Formula & Space group & System & Theory & Result \\
\hline
monoclinic La$_6$Bi$_3$SbTe$_2$ & C2/m & - & r2SCAN+D3(BJ) & N(E) within ~0.4 eV of E$_F$ 0.399 states/eV per atom \\
trigonal Ta$_2$CrS$_6$ & P$\bar{3}$1m & - & HSE06+D3(BJ) & N(E) within ~0.4 eV of E$_F$ 0.228 states/eV per atom; spin polarisation near the Fermi level -67.03 %; largest local magnetic moment (spin contribution) 2.816 μB \\
NbFeRh6 & P4/mmm & neutral Rh vacancy (site 2 of 2), 32-atom cell & r2SCAN meta-GGA & N(E) within ~0.4 eV of E$_F$ 0.815 states/eV per atom; spin polarisation near the Fermi level 2.42 %; net magnetic moment of the simulation cell (spin only) 16.3 μB; largest local magnetic moment (spin contribution) 3.468 μB \\
orthorhombic TiNiCu$_4$Al$_2$ & Pmmm & under +1% of biaxial strain in the (010) plane ({100} on the underlying tetragonal axes) & WC & N(E) within ~0.4 eV of E$_F$ 0.578 states/eV per atom \\